Calculated properties

Calculations on monoclinic (P21/c) ZrO2 with Ba on 3.12% of the cation sites and compensating vacancies on 1.56% of the O sites (clamped to the polar phase's (111) plane at +2% biaxial strain, in its own lowest orientation, one quasi-random Zr31BaO63 cell) with DFT (LDA) (remark: not checked against measurements) yield an energy relative to the polar o-phase (Pca2_1) film of -10.2 meV per formula unit.
Calculations on ZrO2 in the tetragonal P42/nmc structure with Al replacing 6.25% of the cations, charge-balanced by vacancies on 1.56% of the O sites (epitaxially strained to the (111) plane of the polar phase at +1% biaxial strain, in its own lowest-energy orientation, single Zr30Al2O63 SQS) with DFT-PBEsol (remark: the same calculation in r2SCAN+rVV10 missed its lab check) yield an energy relative to the polar o-phase (Pca2_1) film of 6.4 meV per formula unit.
Calculations on polar orthorhombic (Pca21) ZrO2 with Ge on 6.25% of the cation sites (epitaxially strained to the (001) plane of the polar phase at -1% biaxial strain, in its own lowest-energy orientation, single Zr30Ge2O64 SQS) with HSE06 on r²SCAN+rVV10 geometries (remark: not checked against measurements) yield an energy relative to the polar o-phase (Pca2_1) film of 0.0 meV per formula unit.
Calculations on monoclinic (P21/c) ZrO2 with Ti on 6.25% of the cation sites (clamped to the polar phase's (001) plane at 0% biaxial strain, in its own lowest orientation, one quasi-random Zr30Ti2O64 cell) with HSE06 on r²SCAN+rVV10 geometries (remark: not checked against measurements) yield an energy relative to the polar o-phase (Pca2_1) film of -52.4 meV per formula unit.
With r²SCAN+rVV10, we obtain for HfO2 in the antipolar orthorhombic phase, space group Pbca (No. 61) (pinned to the (011) surface mesh of the polar phase at +2% biaxial strain, own lowest-energy film orientation) (remark: not checked against measurements) an energy relative to the polar o-phase (Pca2_1) film of -7.0 meV per formula unit.
Calculations on ZrO2 in the tetragonal P42/nmc structure with Ca replacing 3.12% of the cations, charge-balanced by vacancies on 1.56% of the O sites (epitaxially strained to the (111) plane of the polar phase at +2% biaxial strain, in its own lowest-energy orientation, single Zr31CaO63 SQS) with DFT-PBEsol (remark: the same calculation in r2SCAN+rVV10 missed its lab check; the tetragonal cell is distorted, and is tetragonal only on average) yield an energy relative to the polar o-phase (Pca2_1) film of 8.7 meV per formula unit.
Calculations on antipolar orthorhombic (Pbca) ZrO2 doped with 6.25 cat.% Gd, charge-compensated by oxygen vacancies on 1.56% of the O sites (epitaxially strained to the (001) plane of the polar phase at -1% biaxial strain, in its own lowest-energy orientation, single Zr30Gd2O63 SQS) with DFT-PBEsol (remark: not checked against measurements) yield an energy relative to the polar o-phase (Pca2_1) film of -8.6 meV per formula unit.
Calculations on antipolar orthorhombic (Pbca) ZrO2 doped with 3.12 cat.% Mg, charge-compensated by oxygen vacancies on 1.56% of the O sites (epitaxially strained to the (111) plane of the polar phase at +3% biaxial strain, in its own lowest-energy orientation, single Zr31MgO63 SQS) with r²SCAN+rVV10 (remark: not checked against measurements; the polar phase is strongly distorted) yield an energy relative to the polar o-phase (Pca2_1) film of 12.2 meV per formula unit.